According to hybrid DFT (HSE06), the O interstitial at the SiO2/Si0.75Ge0.25(110) interface (Si0.75Ge0.25 strained to Si) (0.3 Å into the Si0.75Ge0.25 from interface 1, bonded to 2 Si at charge 0, bonded to 2 Si at charge -2) (remark: one site in one model; one charge is only metastable; its rebonding leaves an atom further out short of a bond; this method missed its lab check; includes rebonding) has an ε_vert(-1→0) − E_VBM(Si0.75Ge0.25) of 0.11 eV, a lattice relaxation energy following the vertical -1 → 0 transition of 3.85 eV and a mass-weighted structural difference between the equilibrium geometries in charge states 0 and -1 of 11.2 amu^½ Å.